DFT results

Task: estimate the WC result for an ultrathin sheet of Al<sub>4</sub>TeSe<sub>2</sub>S.
Answer: directional harmonic mean hole mass ⟨1/m<sub>h</sub>*⟩⁻¹ 0.249 m₀

Task: estimate the Stillinger-Weber (force field) result for CdHgTe<sub>2</sub> (R3m).
Answer: average volume per atom 33.8 Å³ per atom